[BEEF-vdW] Ni3Fe (space group P4/mmm), (110) surface, 3.5 Å film: net magnetic moment μ = 1.3 μ_B/atom
[rVV10] LiCrBr4 (space group P2/m, monoclinic): net magnetic moment μ = 0.5 μ_B/atom